Calculated properties

At the ωB97X-D3(BJ) level, gaseous YCl2(NHtBu)⁻ (doublet, anion of: (tert-butylamido)dichloroyttrium) shows a distance between the central Y atom and a coordinating Cl atom of 2.531 Å, a distance between the yttrium and nitrogen atoms of 2.154 Å, a Cl–Y–Cl angle of 111 degrees and an angle between the Y–Cl and Y–N bonds of 110 degrees. According to ωB97X-D3(BJ), gaseous YCl3(NMe3)⁻ (doublet, anion of: trichloro(trimethylamine)yttrium) has a distance between the central Y atom and a coordinating Cl atom of 2.532 Å, a distance between the yttrium and nitrogen atoms of 2.675 Å, a Cl–Y–Cl angle of 118 degrees and an angle between the Y–Cl and Y–N bonds of 82 degrees.